DFT results

PBEsol predicts that cubic Lu4N3 [#217] has a heat of formation of -1.66 eV atom⁻¹.
HSE06 predicts that rhombohedral Mg2SeS [#166] has an electron Fermi-surface complexity factor calculated with the HSE06 hybrid functional of 4.6, a HSE06 electron effective mass along the lightest direction of 0.36 m_0, a maximum eigenvalue of the electron effective mass tensor at the HSE06 level of 1.39 m_0, a minimum same-k energy spacing from the lowest conduction band to the next near the conduction band minimum in HSE06 of 0.89 eV, an assured n-type complexity factor calculated with the HSE06 hybrid functional of 4.6 and an assured electron density-of-states effective mass (HSE06) of 1.32 m_0.
HSE06 gives CdIn2GeP4 [I-42m] a heat of formation of -0.24 eV atom⁻¹.
a fit to the RPA's screening (on r²SCAN's bands) gives fülöppite (Pb3Sb8S15) a screening wave vector of 1.21 Å⁻¹.
r²SCAN+rVV10 gives hexagonal CuLiK3SiAs3 [#174] a heat of formation of -0.52 eV atom⁻¹.
HSE06+D3 predicts that orthorhombic OF2 [#41] has a computed smallest valence-to-conduction band separation at the same k-point of 6.23 eV, a ρ of 1.68 g/cm³ and a formation energy with respect to competing phases of 76 meV per atom.
r2SCAN predicts that orthorhombic Pd2Mn [#71] has a largest atom-resolved magnetic moment of 4.12 μ_B, a magnetization of 0.00 T, an unsigned degree of spin polarisation at EF of 0.00 % and an energy of the lowest non-ferromagnetic order relative to the ferromagnetic state of -122 meV per magnetic atom. As measured, Pd2Mn (orthorhombic, Pnma) has an ordered moment of 4 μB (powder, for Mn, sample with 32 at% Mn, neutron diffraction).
r2SCAN predicts that the (110) surface plane of tetragonal AlTlGeSiO6 [#88] has an E_surf of 1.07 J/m².
Boltzmann equation in r²SCAN gives zircon (ZrSiO4) (temperature: 300) a directionally averaged lattice contribution to the thermal conductivity at 300 K (DFT, r2SCAN) of 21.0 W m-1 K-1, a minimum over directions of the lattice thermal conductivity κl at 300 K from r2SCAN Boltzmann transport of 19.65 W m-1 K-1, a r2SCAN Boltzmann-transport lattice thermal conductivity anisotropy (highest/lowest direction) at 300 K of 1.21, a mean relative phonon linewidth at 300 K (BTE, r2SCAN) of 0.90 % and a Wigner coherence term as a fraction of the total lattice thermal conductivity at 300 K (r2SCAN, Boltzmann transport) of 2.00 %. Experiment gives it a thermal conductivity of 5.7 W/(m K) (zircon, 293 K).
r2SCAN predicts that the (111) surface plane of monoclinic Ni5Si3 [#15] (spin-paired calculation) has an E_surf of 2.00 J/m².
r2SCAN predicts that tetragonal Re2NbTa2 [#139] has a ρ of 16.61 g/cm³, a formation energy with respect to competing phases of 19 meV per atom, a cohesion energy of 7.80 eV atom⁻¹ and a N(EF) of 0.26 per eV per atom.
r2SCAN gives monoclinic InTl3Sb2Te2Se4 [#10] a net magnetic moment μ of 0.00 Bohr magnetons per atom.
r²SCAN+rVV10 gives PtGeSe [P213] a net magnetic moment μ of 0.00 Bohr magnetons per atom.
r2SCAN predicts that the (21-30) surface plane of hexagonal SnSi [#186] has an E_surf of 0.95 J/m².
r²SCAN+rVV10 gives orthorhombic SrSe3 [#41] a V/N of 28.3 A^3/atom.
r2SCAN predicts that ScRu2Ge2 [Pbcm] has a ρ of 8.34 g/cm³, a formation energy with respect to competing phases of 11 meV per atom, a cohesion energy of 5.48 eV atom⁻¹ and a N(EF) of 0.11 per eV per atom.
r²SCAN+U gives orthorhombic VF2 [#62] (temperature: 300) a four-phonon contribution to the total scattering rate of heat-carrying phonons at 300 K (BTE, r2SCAN+U) of 12.0 % and a phonon mean free path at 50% cumulative lattice thermal conductivity at 300 K (BTE, r2SCAN+U) of 20.2 nm.
phonons alone in PBEsol, with the spins held in order, at 300 K predicts that cubic PdCo7Fe8 [#221] has a phonon contribution to the electrical resistivity at 300 K of 3.00 μΩ·cm and a phonon-limited electron mean free path at 300 K of 48.0 nm.
r²SCAN+rVV10 gives orthorhombic MgCsP7 [#19] a dn_avg/dP of 60.94 10⁻³ per GPa, a stress-optical constant C_max of 27.62 per TPa, a largest longitudinal-mode acousto-optic figure of merit of 74.74 10⁻¹⁵ s³/kg and a maximum Brillouin figure of merit n⁷p²/(ρv) of 2367 10⁻⁹ m² s/kg.
r²SCAN, from the optical spectrum gives rhombohedral Ir4Rh [#166] (wavelength: 633, thickness: 10) an intraband plasma frequency of 9.89 eV.
r²SCAN+rVV10 gives tetragonal CoZnS2 [#122] a net magnetic moment μ of 0.00 Bohr magnetons per atom.
r2SCAN predicts that wurtsalt ZrZnN2 has an ε∞ (r2SCAN) of 7.95.
AMSET without the carriers' screening of phonons (r²SCAN's bands fitted to HSE06's, with spin-orbit coupling) gives Mg3AsP [P3m1] (temperature: 900, bands: hse06, carriers: electrons, doping: 19) a μe (AMSET, 900 K) of 22 cm² V⁻¹ s⁻¹, an AMSET electron mobility along the second-best axis at 900 K of 21 cm² V⁻¹ s⁻¹, a polar optical phonon (POP) fraction of intrinsic electron scattering at 900 K of 93 %, a Fröhlich scattering rate for electrons in the pristine material at 900 K of 222.7 per ps, a μn from AMSET at 900 K and 10¹⁹ electrons/cm³ of 21 cm² V⁻¹ s⁻¹ and an electrical conductivity at an electron concentration of 10¹⁹ cm⁻³ and 900 K (AMSET) of 34 S/cm.
Slack's formula on r²SCAN's elastic constants gives Lu2CrTh3O12 [Cmmm] a κL (Slack, 300 K) of 1.5 W m-1 K-1.
Meep, on r²SCAN with the gap of HSE06 gives orthorhombic RuAsP [#31] a polarization extinction ratio (PER) of the wire grid at 365 nm of 33.8 dB and a WGP transmission T (λ = 365 nm) of 53 %.
r2SCAN predicts that hexagonal Mo2NbKSi6N12 [#189] has a V/N of 12.0 A^3/atom.
r2SCAN predicts that cubic Be4CuNi3 [#229] has a ρ of 6.43 g/cm³, a formation energy with respect to competing phases of 15 meV per atom, a cohesion energy of 4.49 eV atom⁻¹ and a N(EF) of 0.42 per eV per atom.
r2SCAN predicts that cubic PbPdTi [#216] (temperature: 300, grain: 50) has a maximum directional lattice thermal conductivity at 300 K from the Boltzmann transport equation with r2SCAN of 9.12 W m-1 K-1, a mean κ_lat at 300 K with no phonon–isotope scattering (r2SCAN phonon BTE) of 9.29 W m-1 K-1, a proportion of heat-carrying phonon scattering due to four-phonon interactions in an r2SCAN BTE calculation at 300 K of 10.0 %, a phonon MFP at 50% of cumulative κL at 300 K from the Boltzmann transport equation with r2SCAN of 132.1 nm, a lattice contribution to the thermal conductivity along a at 300 K (Boltzmann transport, r2SCAN functional) of 9.12 W m-1 K-1 and a r2SCAN lattice thermal conductivity κL in the b direction at 300 K from the phonon Boltzmann equation of 9.12 W m-1 K-1.
r²SCAN+rVV10 gives Be5Te4S [P21] a heat of formation of -0.57 eV atom⁻¹.
r2SCAN gives orthorhombic CrCuKO4F [#33] a heat of formation of -1.85 eV atom⁻¹.
r2SCAN gives tetragonal BiThLaTe [#129] a V/N of 30.9 A^3/atom.
r2SCAN gives the (01-15) surface plane of rhombohedral CrB2 [#166] a WF of 4.84 eV. In experiments on CrB2 (P6/mmm), the work function is 3.18 eV.